DFT results

amorphous SiOₓ with x = 1.5 (modelled as Si44O66), reaction Si-O + NH3 → Si-NH2 + H-O of one molecule with one Si-O bond, at one 1.63 Å bond picked for a low transition state, with the attacked Si bonded to 3 O and 1 Si, and the leaving O to 2 Si at an angle of 157° to the bond by r2SCAN on r2SCAN+rVV10 geometries (remark: not checked against measurements; the glass is a bond-switching model) -> energy of the molecule beside the bond before it reacts (relative to the free gas and the empty glass) -0.15 eV